DFT results

TPSS run on GeO₈Si₂Sn (Imm2, no. 44) (remark: doubtful: it includes the strain energy of another functional's geometry) finished: mixing energy relative to SnSiO₄ and GeSiO₄ in the I41md structure = 25.50 meV/atom